With revPBE+D3(BJ), we obtain for the InTe(110) surface [Fm3̄m] (t_film = 13.1 Å) (remark: doubtful) a density of states within about 0.2 eV of the Fermi energy of 0.480 states/eV per atom.
Calculations on a neutral Ta antisite on the Si site (site 1 of 2) in TaTi₃Si₄ [Pmmm] (32-site supercell, all Δμ = 0 relative to the elemental phases) with DFT-PBE (remark: doubtful: it includes the strain energy of another functional's geometry) yield a ΔEf of 1.13 eV.
With DFT-PBEsol, we obtain for GeSb₂Te₄ [R3̄m] (remark: doubtful) a density of states within about 0.2 eV of the Fermi energy of 0.326 states/eV per atom.
With DFT-r2SCAN, we obtain for Cd replacing Ca in Ca₂Cu₆P₅ [Fmmm] (1-in-4 replacement) an a of 5.678 Å, a b lattice parameter of 5.691 Å, a unit-cell parameter c of 24.17 Å, a mean distance between the dopant and its 16 nearest neighbours of 3.029 Å and a volume change per atom of 0.208 %.
With DFT-PBEsol, we obtain for Ni₆AlSb [Pmm2] an a of 4.125 Å, a b lattice parameter of 5.162 Å, a unit-cell parameter c of 4.386 Å, a mass density of 8.905 g/cc, a mean NN distance of 2.502 Å and a mean Sb–neighbor distance (12 nearest neighbors) of 2.570 Å.
Calculations on the TaAs(110) surface [I4₁md] (t_film = 4.9 Å) with PW91 (remark: doubtful: it includes the strain energy of another functional's geometry) yield a specific surface energy of 1.41 J m⁻².
With AM05, we obtain for Mg replacing Al in InAlO₃ [P6₃/mmc] (1-in-6 replacement) (remark: doubtful: the moment doesn't fit the electron count, so bands are partly filled on this k-mesh) a computed largest energy gap near the Fermi level of 2.072 eV and a computed E_LUMO − E_HOMO of 0.000 eV.
With r²SCAN+D3(BJ), we obtain for a neutral S vacancy in Ga4Te2SeS [P3m1] (32-atom cell) a computed largest energy gap near the Fermi level of 0.373 eV and a computed E_LUMO − E_HOMO of 0.373 eV.
With vdW-DF-cx, we obtain for a two-dimensional crystal of ZnGeSb₂ [P4̄m2] (3-layer slab) a work function of 4.34 eV.
Calculations on the C40 NbSi₂(0001) surface [P6₄22] (t_film = 11.0 Å) with DFT-PBE yield a density of states within about 0.2 eV of the Fermi energy of 0.757 states/eV per atom.
As measured, GaTe (C2/m) has an ionisation energy of 4.95 eV. Calculations on a sheet of monoclinic GaTe [C2/m] (2 layers) with PBE+D3(BJ) yield an E_vac − E_VBM of 4.91 eV.
Calculations on a two-dimensional crystal of MoReS₄ with DFT (LDA) yield a work function of 4.73 eV.
With LAK, we obtain for a neutral La-site vacancy in LaMnSi₂ [Cmcm] (32-site supercell, all Δμ = 0 relative to the elemental phases) (remark: doubtful: it includes the strain energy of another functional's geometry) a ΔEf of 3.60 eV.
With DFT-PBE, we obtain for the FeNiB₂(100) surface [Pmn2₁] (t_film = 7.7 Å) (remark: doubtful) a work function of 5.09 eV.
Calculations on the Si₅C₂Ge₃(100) surface [I4̄m2] (t_film = 3.6 Å) with optB88-vdW yield a work function of 4.49 eV.
With DFT-PBE, we obtain for Sr3Zr2SnO9 [Cmmm] (remark: doubtful) a harmonic mean of the directional hole effective masses of 1.236 m_e.
Calculations on Ta replacing Zr in ZrTiN₂ [P6̄m2] (dopant: Ta, 25%) with DFT-PBEsol yield a density of states within about 0.4 eV of the Fermi energy of 0.354 states/eV per atom.
With SevenNet-0 (machine-learned potential), we obtain for a neutral Al-site vacancy (2-fold site) in CaCoAuAl₉ [P6̄m2] (24-site supercell, all Δμ = 0 relative to the elemental phases) a ΔEf of 0.80 eV.
With DFT-PBE, we obtain for the (010) surface of CuZnS2 [Pmc21] (13.0 Å film) a density of states within about 0.2 eV of the Fermi energy of 0.729 states/eV per atom.
Calculations on a neutral Te-site vacancy (site 4 of 4) in Ge₇S₂SeTe₄ [Cm] (42-atom simulation cell) with PBE0@PBE yield a computed largest energy gap near the Fermi level of 1.141 eV and a computed E_LUMO − E_HOMO of 1.141 eV.
Calculations on Nb₆InSn [Pm3̄] with DFT-PBEsol (remark: doubtful) yield a density of states within about 0.4 eV of the Fermi energy of 1.196 states/eV per atom.
Measurements on NiSi (Pnma) find a work function of 4.84 eV (approximate value). With PW91, we obtain for the NiSi(010) surface [Pmmn] (t_film = 9.9 Å) a work function of 4.93 eV.
With DFT-PBEsol, we obtain for the Mg₄SeTe₃(112̄0) surface [P3m1] (t_film = 11.3 Å) an electron affinity (EA) of 3.46 eV.
Calculations on a neutral As antisite on the Ga site in GaB₂As₃ [Cm] (30-atom simulation cell) with DFT-r2SCAN yield a mean outward relaxation of the nearest neighbours around the defect of 0.136 Å and a maximum displacement of a host atom from its unrelaxed position of 0.201 Å.